## CSn2SiO8 (P3m1)
SevenNet-0 (machine-learned potential) results
volume per atom: 20.8 Å^3/atom